rev-vdW-DF2 run on CaGeBi (Cmcm) finished: net magnetic moment μ = 0.00 μB/atom
DFT-r2SCAN run on LiSbS2 (R-3m, no. 166) finished: net magnetic moment μ = 0.00 μB/atom
DFT-r2SCAN run on HfZrN2 (I4_1/amd, no. 141), (100) surface finished: work function Φ = 2.16 eV
r²SCAN+U run on Ca2AgNi2V2O8(AsO4) (Ibca, no. 73) (remark: the magnetic order is undecided) finished: highest magnetic moment on any atom = 1.71 μ_B, magnetic polarization J = 0.00 T, energy change from FM to the most stable non-FM ordering = -1 meV per magnetic atom
HSE06+D3 run on Si2OS3 (P-31m, no. 162) finished: net magnetic moment μ = 0.00 μB/atom
r²SCAN, for the best-conducting or the mean polarisation run on NaBa3O2 (Pmmn, no. 59), wavelength: 633, thickness: 10 finished: Epl of the lowest plasmon mode (best-conducting or average polarization) = 2.56 eV
r²SCAN+rVV10 run on Tl2InGaTe4 (P4_2/mcm, no. 132) finished: lattice contribution to the thermal conductivity along a at 300 K (Boltzmann transport, r2SCAN functional) = 0.29 W/mK, b-axis lattice thermal conductivity at 300 K from the Boltzmann transport equation with r2SCAN = 0.29 W/mK, c-axis κ_lat at 300 K from first-principles Boltzmann transport (r²SCAN) = 1.06 W/mK, κ-weighted median phonon MFP (r2SCAN, BTE, 300 K) = 4.0 nm, mean κ_lat at 300 K with no phonon–isotope scattering (r2SCAN phonon BTE) = 0.56 W/mK, 4-phonon to total scattering rate ratio for heat-carrying modes (phonon BTE, r2SCAN, 300 K) = 28.5 %
DFT-r2SCAN run on C15 HfCo2 (Fd-3m, no. 227) finished: B0 = 184 GPa [experimental value: bulk modulus 167 GPa]